{"compound": "Y5SiSe4", "space_group": "I4/m", "system": "(100) surface, 18.1 Å film", "method": "DFT (PBEsol)", "workfunction [eV]": 2.8}
{"compound": "tetragonal YCoSi(100) surface", "space_group": "P4/nmm, No. 129", "system": "5.9 Å film", "method": "DFT (PBEsol)", "workfunction [eV]": 3.5}
{"compound": "tetragonal PdIn₄(101) surface", "space_group": "P4/nbm, No. 125", "system": "8.5 Å film", "method": "DFT (PBEsol)", "workfunction [eV]": 4.2}
{"compound": "trigonal Mg₃Y₂Au₄(101̄0) surface", "space_group": "P3̄m1, No. 164", "system": "8.2 Å film", "method": "MS0", "workfunction [eV]": 3.4}